Al4CoIr in Cmmm, No. 65, uniaxial strain ε = -0.75% along [100]; PBEsol; average DOS within approximately ±0.2 eV of the Fermi level 0.427 states/eV per atom; E(ε) − E(0) 0.930 meV/atom; axial stress under uniaxial loading (tensile positive) -2.480 GPa
L12 TiPt3 in Pm-3m, -2.4% biaxial strain in the (001) plane; PBEsol; average DOS within approximately ±0.2 eV of the Fermi level 0.429 states/eV per atom; average band velocity magnitude at EF 2.804 10⁵ m/s; E(ε) − E(0) 22.96 meV/atom; average in-plane normal stress (+ tensile, − compressive) -10.71 GPa
CoPd3GeSi3 in Pm, at 4 GPa; PBEsol; average DOS within approximately ±0.2 eV of the Fermi level 0.291 states/eV per atom
Sn2CGe in P3m1, No. 156; LDA; average DOS within approximately ±0.2 eV of the Fermi level 0.161 states/eV per atom; average band velocity magnitude at EF 4.077 10⁵ m/s; polycrystalline shear modulus in the Voigt-Reuss-Hill approximation 42.11 GPa; VRH-averaged elastic modulus E 107.6 GPa; elastic modulus C11 129.2 GPa; elastic modulus C12 55.26 GPa